Simulation summary

rhombohedral LuO2Y [R-3m] by r2SCAN meta-GGA => bulk modulus 118 GPa
orthorhombic B4Co2Y [Immm] by r2SCAN meta-GGA => formation energy -0.29 eV per atom